Calculated properties

amorphous oxide with a metal composition of In:Ga:Zn = 10:1:1, In atom (bonded to 4 O; 3.13 Å from the defect) at interstitial H (charge -1; as H on metal; nearest metals In at 1.8 Å, In at 2.7 Å, In at 2.7 Å, In at 3.1 Å and In at 3.1 Å)
functional: r²SCAN
remark: such values missed their lab check, which had only other elements; a learned potential made the glass; usually not the lowest form at this charge
quadrupole coupling C_Q of ¹¹⁵In: 270 MHz
field-gradient asymmetry η: 0.66

a-SiO2 with an OH site density of 4.1 sites/nm², reaction OctPO3H2 → C8H18O3P* + H* (by O-H scission, opening one of the surface's Si-O bonds; OctPO3H2 = octylphosphonic acid), 2.90 nm² cell
functional: ωB97M-V//r2SCAN+rVV10
remark: not checked against measurements; one patch of a glass that a learned potential made; the slab has a lower form
reaction energy (from the separated reactants to the adsorbed products): -2.02 eV

gaseous Ti(SiH3)Cl3, name: trichloro(silyl)titanium
functional: ωB97X-D3(BJ)
zero-point energy: 0.794 eV
lowest harmonic wavenumber: 77 cm-1
highest harmonic wavenumber: 2263 cm-1

F on O's site in amorphous In-Ga-Zn oxide (In:Ga:Zn = 3:1:1), at an O site originally bonded to In at 2.03 Å, In at 2.06 Å, In at 2.09 Å
functional: DD-PBE0
remark: a learned potential made the glass; not checked against measurements; one site in one model
reaction energy of filling the O vacancy (negative if favourable) (from ½F2, charge 0 when empty and +1 when filled, Fermi level at the conduction band minimum): -4.27 eV
reaction energy of filling the O vacancy (negative if favourable) (from ½F2, charge +2 when empty and +1 when filled, Fermi level at the conduction band minimum): -4.71 eV

a-Si3N4 with 4.3 NH2/nm² and 4.3 NH/nm², reaction N-H* + HfCl4 → N-HfCl3* + HCl at a full inhibitor layer of methanesulfonic acid (bound by MeSO3H + NH2* → CH3SO3* + NH3; 3.4 per nm²), 1.16 nm² cell
functional: r2SCAN+rVV10
remark: one patch of a glass that a learned potential made; the slab has a lower form
reacting Hf-N distance at the transition state: 2.13 Å
reacting N-H distance at the transition state (shorter of two): 1.38 Å
reacting N-H distance at the transition state (longer of two): 5.80 Å
reacting Hf-Cl distance at the transition state: 3.06 Å
reacting H-Cl distance at the transition state: 1.52 Å

clean Mo(110) surface versus an a-SiO2 surface with 4.1 OH groups per nm², initial uptake of bis(cyclopentadienyl)dihydridomolybdenum after the inhibitor acetylacetone (enol) (100 Pa; a full layer wherever it stays), precursor at 10 Pa
functional: transition-state theory on r2SCAN+rVV10 (no better than guessing on published processes)
remark: this method missed its lab check on sticking probabilities; first steps on ideal surfaces, not a film's selectivity; one patch of a glass that a learned potential made; the limits are for a further step that takes 1 s or no time; the slab has a lower form; this approach missed its lab check on selectivity; uptake on Mo(110) may be too high; uptake on SiO2 may be too high
lower limit of log10 of the uptake rate on Mo(110) over that on SiO2 (150 °C): -41.2
lower limit of log10 of the uptake rate on Mo(110) over that on SiO2 (250 °C): -29.6
upper limit of log10 of the uptake rate on Mo(110) over that on SiO2 (150 °C): -33.7
upper limit of log10 of the uptake rate on Mo(110) over that on SiO2 (250 °C): -27.4

fluorite CaF2, As incorporated on the F sublattice
functional: G₀W₀@r2SCAN + r2SCAN relaxation energies
remark: an unsure finite-size correction; the host's gap may be too narrow; not converged with the cell's size; not checked against measurements
transition level above valence band (+4/+3): 4.77 eV
transition level above valence band (+3/+2): 5.01 eV

gas-phase reaction Hf(NMe2)4(NH3) → Hf(NMe2)4 + NH3
functional: CCSD(T)//PBE0-D3(BJ)
remark: not checked against measurements
bond dissociation enthalpy at 298 K: 43.4 kJ/mol